Neutral antisite ruthenium on the arsenic sublattice (Ru_As) in RuAsP in No. 10 (24-atom simulation cell, with respect to the elemental phases) was studied in MACE-MPA-0+D3(BJ) (machine-learned potential), where its formation energy E_f equals 2.90 eV. Within hybrid DFT (HSE06), the RuIn3(100) surface in No. 62 (film thickness 10.9 Å) is found to have a work function Φ of 4.20 eV. Within DFT (PBEsol), neutral antisite ruthenium on the palladium sublattice (Ru_Pd) in ZrRuPdGa in No. 119 (32-atom simulation cell, with respect to the elemental phases) is found to have a formation energy E_f of 0.39 eV. A film with its surfaces parallel to the (101) planes of Ti2Pd (around 12 angstroms thick, outermost titanium swapped out for magnesium) was studied in HISS, where its computed band gap equals 0.00 eV. ordered Cd0.6Zn0.4S in No. 8 was studied in hybrid DFT (HSE06), where its atomic volume equals 23.1 Å^3/atom. The (0001) surface of Mg3YZn3 in P63/m (9.1 Å film) was studied in r2SCAN+D3(BJ)-ATM, where its work function Φ equals 3.72 eV. Within SG4, a neutral In vacancy (site 2 of 8) in In4P2AsSb in Cm (32-atom cell, from the pure elements) (remark: doubtful: it includes the strain energy of another functional's geometry) is found to have a formation energy E_f of 2.84 eV. Within BEEF-vdW, the HfMoGe(001) surface in No. 62 (film thickness 16.5 Å) is found to have a work function Φ of 4.48 eV.